Computed values

At the r2SCAN+rVV10 level, AlBNP [C2/m] (at 10 GPa) shows a volume per atom of 11.7 Å³ per atom. At the DFT-r2SCAN level, orthorhombic TlZr<sub>5</sub> [Cmmm] (biaxial ε<sub>∥</sub> = +0.8%, (010) plane) shows a volume per atom of 23.0 Å³ per atom.